| Compound | Space group | Case | Theory | Remark | Result |
|---|---|---|---|---|---|
| gas-phase ligand exchange Rh(C2H4)2(acac) + AlH3 → RhH(C2H4)2 + AlH2(acac) | - | acac: acetylacetonate | ωB97X-D3(BJ) | - | entropy of the singlet transition state for step 2 of 2 relative to the separated reactants at 298 K and 1 bar -154.4 J/(mol K); ZPE contribution to ΔH‡ referenced to infinitely separated reactants (singlet channel, step 2 of 2) 13.5 kJ/mol |
| amorphous Al₂O₃ with 7.2 OH per 100 Å² of surface | - | reaction O-H* + RuO4 → O-RuO3(OH)*, slab cell with a surface area of 1.11 nm² | r2SCAN+rVV10 | not checked against measurements; one patch of a glass that a learned potential made; other bonds change too; the slab has a lower form | energy change of reaction from isolated reactants to adsorbed products -0.07 eV |
| the gas-phase reaction Ni(CO)3(PEt3) → Ni(CO)2(PEt3) + CO | - | - | CCSD(T)//PBE0-D3(BJ) | the program warned about an electronic state | reaction enthalpy for bond cleavage at 298 K 138.2 kJ/mol |
| β-Ga2O3 | C2/m | Ni on Ga's site, octahedral Ga site, charge -1, 2 unpaired electrons, no free-carrier scattering, 1e20 defects/cm³, averaged over directions | r2SCAN + T-matrix and Boltzmann transport | this method missed its lab check on dopants that give free carriers; the defect's scattering is probably a little low; leaves out scattering by the defect's spin or reorientation | LTC at 300 K with the defect modelled solely by changes in interatomic force constants 18.2 W m-1 K-1 |
| wurtzite ZnO | P63mc | Li on Zn's site, charge -1, no free-carrier scattering, 1e20 defects/cm³, averaged over directions | HSE06 (partly with r2SCAN force constants) + T-matrix and Boltzmann transport | the same calculation in r2SCAN missed its lab check on dopants that give free carriers; the defect's scattering is probably a little low | lattice thermal conductivity at 300 K with a boundary scattering length of 20 nm 9.59 W m-1 K-1; lattice thermal conductivity at 300 K with a boundary scattering length of 100 nm 18.5 W m-1 K-1; lattice thermal conductivity at 300 K with a boundary scattering length of 1000 nm 31.6 W m-1 K-1 |
| gas-phase dissociative ionization e⁻ + tBuCHO → CH3C(CH2)(CH3)CHO⁺ (rearranged) + H + 2 e⁻ | - | parent molecule: 2,2-dimethylpropanal | ωB97M-V//ωB97X-D3(BJ) | - | thermochemical reaction threshold ΔE(0 K) 10.95 eV |
| amorphous phase of Si₄O₅N₂ | - | reaction Si-O + H2O → Si-OH + H-O of one molecule with one Si-O bond, single site chosen for a low-energy transition state: bond length 1.65 Å, Si under attack with 2 O and 2 N neighbors, departing O with 2 Si neighbors and a bond angle of 91° | transition-state theory on r2SCAN+rVV10 | not checked against measurements; a learned potential made the glass; the highest of 2 saddles; no tunnelling or back reaction | log10(A/s⁻¹) at 900 °C (ZPE term included in A) 13.4 |
| Ni occupying a single Si vacancy 1.4 Å below the MnP-type RhSi(011) surface with Si termination | - | indices refer to a cell with b < a < c | rev-vdW-DF2 | - | Ni height above the topmost atoms of the clean surface -1.47 Å; Ni displacement from the ideal lattice site 0.14 Å; d_min(Ni–Si) 2.30 Å; d_min(Ni–Rh) 2.49 Å; Bader net atomic charge Q(Ni) -0.07 e; Δr_max (host atoms) 0.20 Å |
| amorphous In-Ga oxide (In:Ga = 3:1) | - | O atom (neighbours Ga at 1.88 Å (which has 5 O), In at 2.13 Å (4 O), In at 2.15 Å (7 O); 3.18 Å from the defect) at interstitial H (charge -1; as H on metal; nearest metals In at 1.8 Å, In at 2.0 Å, Ga at 3.3 Å, Ga at 3.4 Å and Ga at 3.5 Å) | LAK ΔSCF on r2SCAN geometries | not checked against measurements; a learned potential made the glass; usually not the lowest form at this charge; includes a lasting rearrangement of the glass; without the cell's charged background, about 0.2 eV higher per unit of positive charge | ΔBE(O 1s) relative to the O mean in the defect-free film -0.46 eV |
| the gas-phase dissociative ionization e⁻ + Co(CO)(NO)(OH2) → Co(NO)(OH2)⁺ + CO + 2 e⁻ | - | - | r2SCAN-D4//ωB97X-D3(BJ) | not checked against measurements; a ground state's spin is unsure | thermochemical reaction threshold ΔE(0 K) 8.30 eV |
| *AlCl₃I → *AlCl₂I + *Cl on theta-CuAl₂(001) (Al-terminated) | - | - | harmonic transition-state theory on optB88-vdW//rev-vdW-DF2 | the same calculation in rev-vdW-DF2 missed its lab check on barriers | base-10 logarithm of the forward reaction rate constant in s⁻¹ at 200 °C 10.5; base-10 logarithm of the forward reaction rate constant in s⁻¹ at 300 °C 10.9; base-10 logarithm of the forward reaction rate constant in s⁻¹ at 400 °C 11.2; log10 of the backward rate constant in site⁻¹ s⁻¹ at 300 °C and unit coverages 8.7 |
| cubic scandium sesquioxide | - | Ga-on-Sc substitution, Wyckoff 8a site with 6 O neighbours, mean distance 2.12 Å, chemical potentials set to the elemental phases | HSE06 hybrid DFT | a lower state may be missing; a hybrid suits this metal reservoir poorly; not checked against measurements | formation energy ΔEf with the Fermi level at the center of the bandgap 4.95 eV; ground-state defect charge for EF − EV = Eg/2 0.00 e; formation energy E_f of the defect with charge 0 for a Fermi level at the top of the valence band 4.95 eV; formation energy E_f of the defect with charge -2 for a Fermi level at the top of the valence band 15.62 eV |
| third transition state in the aqueous cleavage of the Si-Si bond of Si(OH)3-SiH2OH (a cluster model of silicon) by OH⁻ | - | 3 further explicit waters, etchant at 1 mol/L, associative path; at this point: H transfer | B3LYP-D4/C-PCM | - | d(Si–Si) for the bond to the leaving group 4.081 Å; unsigned wavenumber of the imaginary mode 1045 cm^-1 |
| silicon-doped tetragonal Hf₀.₅Zr₀.₅O₂ (P42/nmc) with 3.12% of cation sites taken by Si and 1.56% of O sites empty without charge compensation | - | zero stress, one Zr₁₆Hf₁₅SiO₆₃ special quasirandom structure (SQS) | HSE06 on r2SCAN+rVV10 geometries | not checked against measurements | HOMO energy relative to the polar Pca2_1 phase, anion-aligned 0.75 eV; conduction band minimum relative to that of the polar Pca21 phase (aligned at the anions) -0.01 eV |
| a-Si₃N₄ slab terminated by NH₂ (4.3 nm⁻²) and NH (4.3 nm⁻²) | - | MoO2Cl2 adsorbed on a full inhibitor layer of dichlorodimethylsilane (bound by SiMe2Cl2 + H* → SiC2H6Cl* + HCl; 2.6 per nm²), less one molecule per cell,, 1.16 nm² slab cell, gas phase at 10 Pa | transition-state theory on r2SCAN+rVV10 | not checked against measurements; one patch of a glass that a learned potential made; the slab has a lower form; with estimated vibrations | log10 θeq of the intact molecule at 400 °C, neglecting reactions -4.6 |
| wurtzite Ga0.75Sc0.25N with B on 4.17% of the cation sites | - | stress-free, one quasi-random Ga34Sc12B2N48 cell, single domain | DFT (PBEsol) | not checked against measurements | piezoelectric tensor component e33 1.46 C/m²; piezoelectric tensor component e31 -0.50 C/m²; piezoelectric tensor component e15 -0.24 C/m²; e31,f -1.18 C/m² |
| the reaction MoCp2* + O* → Mo(Cp)* + cyclo[CH(O)CHCHCHCH]* on Mo(321) | - | - | rev-vdW-DF2 | this method missed its lab check; the barrier may be far too high, as the path may not begin at the reactant's lowest pose; only an estimate, as no saddle converged | ΔE‡ from the separately adsorbed reactants 2.86 eV |
| a Ge dangling bond (backed by three O) near the interface of GeO2 on Ge(001) | - | 3.7 Å into the amorphous GeO2 from interface 2, total charge 0, reaction: Ge-H → bare Ge + H on a nearby anion | RPBE | one path at one site in one model; not checked against measurements | barrier for the forward reaction 0.78 eV; reverse activation energy 0.02 eV; reaction energy ΔEr (EFS − EIS) 0.76 eV |
| N_O in amorphous In-Ga oxide (In:Ga = 1:2) | - | on a fourfold-coordinated O site with Ga neighbors at 1.88, 1.94, 2.03 and 2.07 Å in the defect-free host | HSE06 (relaxed in HSE06) | a learned potential made the glass; not checked against measurements, and a related check on crystals missed; one site in one model | energy of reaction of ½N₂ with the oxygen vacancy of charge 0 to give a filled site of charge -1 (Fermi level at the bottom of the conduction band, negative if energetically favourable) 0.28 eV; energy of reaction of ½N₂ with the oxygen vacancy of charge +2 to give a filled site of charge -1 (Fermi level at the bottom of the conduction band, negative if energetically favourable) -0.08 eV |
| amorphous 3:1:1 indium-gallium-zinc oxide | - | In atom (bonded to 6 O at 2.13 to 2.39 Å), defect-free quenched configuration #1 | r2SCAN meta-GGA | such values missed their lab check, which had only other elements; a learned potential made the glass | nuclear quadrupole interaction constant C_Q(¹¹⁵In) 158 MHz; EFG asymmetry parameter η 0.72 |
| diamond (carbon) | - | H interstitial, neutral charge state with 1 unpaired electron | HSE06 hybrid DFT | from a small supercell, whose images affect the defect strongly | minimum principal value of the onsite force-constant tensor Φii of the hydrogen atom 3.9 eV/Å²; H self-force constant in the principal direction of intermediate stiffness 3.9 eV/Å²; maximum principal value of the onsite force-constant tensor Φii of the hydrogen atom 26.3 eV/Å² |
| gas-phase dissociation ZnCl(iPr-amd) → Zn(iPr-amd) + Cl | - | iPr-amd: N,N'-diisopropylacetamidinato | PBE0-D3(BJ)//ωB97X-D3(BJ) | not checked against measurements | BDE at 0 K 4.66 eV |
| F_i in a-In-Ga-Zn-O (In:Ga:Zn = 1:1:4) | - | fluoride site in the -1 state, cation–F distances 2.05 Å (Zn), 2.14 Å (In), 2.18 Å (Zn), EF at the CB edge, vs. ½F₂ | HSE06 (relaxed in HSE06) | a learned potential made the glass; not checked against measurements; one site in one model; includes a lasting rearrangement of the glass | E_f (q = -1) -3.18 eV |
| regular Al-O bond near the a-Al₂O₃/a-In₃GaZn₂O₈ interface | - | 0.0 Å into the amorphous Al2O3 from interface 1, total charge 0, reaction: among the atoms of Al-O + HF, a step that breaks Zn-O, Zn-O, O-H, O-Al and Al-O and forms Ga-O, Zn-O, Zn-O, Zn-O, O-H and Al-O | r2SCAN+rVV10 | one path at one site in one model; a more direct path may be much lower; may include a change elsewhere in the stack; not checked against measurements | barrier for the forward reaction 0.60 eV; reverse activation energy 0.79 eV |
| hafnium(IV) oxide | Pca2₁, no. 29 | O monovacancy adjacent to a Hf monovacancy, charge -3, spin 1/2, on the O site with 3 Hf at a mean 2.10 Å, about C1 symmetry, nucleus: Hf with 7 O at 2.04 to 2.27 Å, 3.52 Å from the atom with the most spin | r2SCAN on HSE06 geometries | hardly checked against measurements for such a metal; the electron may be partly the host's own; the orbital term is left out, and may be large; the isotropic part lacks core polarization | Hf-177 isotropic HFCC 27.2 MHz; dipolar ¹⁷⁷Hf hyperfine coupling constant T (A∥ = a_iso + 2T) 0.67 MHz |
| amorphous In-Ga-Zn oxide (In:Ga:Zn = 4:1:1) | - | In atom (bonded to 6 O; 3.73 Å from the defect) at an O vacancy holding one H (charge -1; as H on metal; the missing O was bonded to 2 In and 1 Ga; nearest metals In at 1.7 Å, In at 1.8 Å, In at 2.1 Å, In at 3.0 Å and In at 3.6 Å) | LAK on r2SCAN geometries | such values missed their lab check, which had only other elements; a learned potential made the glass; it may ionize in a larger cell; metals trap two of the electrons, and in HSE06 such forms are almost never as stable as charge +1 | nuclear quadrupole interaction constant C_Q(¹¹⁵In) -132 MHz |
| low-density a-InGaZnO₄ model with ρ = 5.53 g·cm⁻³ | - | Zn atom (bonded to 4 O; 3.98 Å from the defect) at an O vacancy (charge 0; the missing O was bonded to 2 In and 1 Ga; nearest metals In at 1.9 Å, In at 2.0 Å, Ga at 2.9 Å, Zn at 3.9 Å and Zn at 4.0 Å) | LAK on r2SCAN geometries | such values missed their lab check; a learned potential made the glass; the sign means little, as η is near 1 | C_Q(⁶⁷Zn) 23.1 MHz |
| gas-phase DEA pathway of W(CO)₂(NH₃) with W(CO)₂⁻ as the ionic fragment and NH₃ as the neutral fragment | - | - | r2SCAN-D4//ωB97X-D3(BJ) | not checked against measurements | thermochemical reaction threshold ΔE(0 K) -0.20 eV |
| the gas-phase dissociation AlMe(SiH3)⁻ → Al(SiH3) + CH3⁻ | - | - | ωB97M-V//ωB97X-D3(BJ) | not checked against measurements | dissociation energy D_0 3.34 eV |
| hydrolytic cleavage of the silicon–oxygen bond of the SiO₂ model compound Si(OSiH₃)₃-OSiH₃ by H2O in an aqueous medium | - | pure water, 3 explicit water molecules added, via the associative pathway | ωB97M-V/C-PCM//B3LYP-D4 | this method missed its lab check | Gibbs free energy of association of the separated reactants into the reactant complex at 25 °C 32.1 kJ/mol; G_rel of the 1st intermediate (adduct, T = 25 °C, referenced to separated reactants) 66.2 kJ/mol; Gibbs free energy of the second intermediate (adduct) relative to the separated reactants at 25 °C 97.5 kJ/mol; Gibbs free energy of the product complex relative to the separated reactants at 25 °C 36.4 kJ/mol |
| bare W(110) | - | reaction C4H7O* → C3H7* + CO* at a full inhibitor layer of butanoic acid (bound by nPrCOOH → C4H7O* + O* + ½ H2; 4.0 per nm²), 1.48 nm² cell | rev-vdW-DF2//r2SCAN+rVV10 | r2SCAN+rVV10 missed its lab check on layers' densities and losses | activation energy 1.75 eV |
| amorphous 2:1:1 indium-gallium-zinc oxide | - | In atom (bonded to 6 O; 3.96 Å from the defect) at an O vacancy holding one H (charge -1; as H on metal; the missing O was bonded to 2 In and 1 Ga; nearest metals In at 1.9 Å, Ga at 2.1 Å, In at 2.3 Å, Zn at 2.7 Å and Zn at 3.2 Å) | r2SCAN meta-GGA | not checked against measurements; a learned potential made the glass; it may ionize in a larger cell; metals trap two of the electrons, and in HSE06 such forms are almost never as stable as charge +1; without the cell's charged background, about 0.2 eV higher per unit of positive charge; with the core hole its sign may differ | In 1s XPS binding energy shift (initial-state approximation) referenced to the mean of all In sites in the defect-free film -0.90 eV; defect-induced initial-state shift in the In 1s binding energy of the same atom -0.03 eV |